Simulation summary

crystal  symmetry  theory  remark  formation energy referenced to the Fm-3m phases of ZrC and HfC [meV/atom]
hafnium zirconium carbide Hf3ZrC4  Pm-3m  r2SCAN+rVV10  doubtful: it includes the strain energy of another functional's geometry  4.511
hafnium zirconium carbide HfZrC2  P4/mmm  LDA  doubtful: it includes the strain energy of another functional's geometry  6.231